Computed values

With PBEsol on HSE06 geometries, we obtain for the Al(Si)–Fe(i) complex in c-silicon (charge +1, spin 2, about Cs symmetry, nucleus: Si with 3 Si at 2.35 to 2.40 Å, 1 Al at 2.51 Å and 1 Fe at 2.61 Å, 2.61 Å from the atom with the most spin, mean of 2 alike) a site spin magnetisation (Voronoi-cell integration) of 0.082 electrons.
Calculations on the point defect Ti(i) in 4H-silicon carbide (space group P63mc) (4H polytype, charge +1, spin 3/2, about C3v symmetry, nucleus: Si with 4 C at 1.79 to 1.98 Å and 1 Ti at 2.22 Å, 2.22 Å from the atom with the most spin, mean of 3 alike) with HSE06 hybrid DFT yield a site spin magnetisation (Voronoi-cell integration) of 0.082 electrons, an atomic s spin population ρs (PAW sphere) of 0.001 electrons, a p-orbital spin population in the atom's PAW sphere of 0.015 electrons and an atomic d spin population ρd (PAW sphere) of 0.025 electrons.